Computed values

Task: estimate the PBE result for IrIn in Pm-3m (+3% biaxial strain in the (001) plane).
Answer: volume 17.5 Å³ per atom

Q: What does PBE give for KLiTe in P4/nmm (biaxial ε∥ = -1%, (001) plane)?
A: The lowest optical phonon at the zone centre (negative if imaginary) is 67.13 cm⁻¹.

Q: What does GW (G0W0 from PBE) give for ordered Mg₀.₅Zn₀.₅Te in P3m1?
A: The computed band gap is 2.33 eV.

Q: What does GW (G0W0 from PBE) give for silicon?
A: The computed band gap is 1.09 eV.
Measurements on Si (Fd-3m) find a band gap of 1.1 eV (diamond structure, 0 K).

Task: estimate the HSE06@PBE result for Ba₃HfO₉Sn₂ in P4/mmm (under uniaxial strain of +0.5% in the [110] direction).
Answer: computed band gap 3.24 eV

Q: What does LDA give for Ag₈S in Immm (starting from the Immm structure)?
A: The energy of formation is 0.21 eV per atom.

Q: What does revPBE+D3(BJ) give for Al₄Sr in I4/mmm (under uniaxial strain of +1.5% in the [001] direction) (remark: doubtful)?
A: The density of states within about 0.2 eV of the Fermi level is 0.237 states/eV per atom.

Q: What does PET-MAD-S 1.6 (machine-learned potential) give for YSc2N3 in P4/mmm (+1.5% biaxial strain in the (100) plane, other dimensions held)?
A: The energy relative to the unstrained cell is 7.212 meV/atom and the mean in-plane stress, positive in tension is 5.968 GPa.

Q: What does PW91 give for MoN₂Nb in I4₁/amd?
A: The density of states within about 0.2 eV of the Fermi level is 0.597 states/eV per atom.

Task: estimate the r2SCAN result for YSc3InN5 in Cm.
Answer: mean electron mass 0.39 electron masses

Q: What does PBEsol give for NbO₆Sr₂Ti in P4/mmm?
A: The energy of formation is -3.11 eV per atom.

Task: estimate the PET-OMAD-S (machine-learned potential) result for H₂LiMg in P4/mmm (under 10 GPa pressure).
Answer: bulk modulus 69 GPa

Q: What does LDA give for As₂Ga₃N in P3m1?
A: The elastic constant C33 is 193.7 GPa, the elastic constant C44 is 41.93 GPa, the Poisson's ratio (Hill average) is 0.300, the Vickers hardness (empirical estimate) is 6.234 GPa, the longitudinal speed of sound in a polycrystal is 5.058 km/s and the transverse speed of sound in a polycrystal is 2.702 km/s.

Task: estimate the MACE-MPA-0 (machine-learned potential) result for CoNiPdSi₆ in Imm2 (under uniaxial strain of +1.6% in the [010] direction).
Answer: volume 14.2 Å³ per atom

Q: What does PBE+D3(BJ) give for ordered W₀.₅Mo₀.₅S₂ in P3̄m1 (biaxial ε∥ = -0.5%, (0001) plane)?
A: The lattice constant a is 3.136 Å, the lattice constant c is 24.27 Å, the density is 6.555 g/cm³, the mean distance to the nearest neighbour is 2.400 Å, the shortest distance from W to its first shell of neighbours is 2.404 Å and the longest distance from W to its first shell of neighbours is 2.404 Å.

Task: estimate the rev-vdW-DF2 result for CdMoO₆Te in P4̄2₁m (biaxial ε∥ = -2.4%, (001) plane).
Answer: strain normal to the (001) plane 1.811 %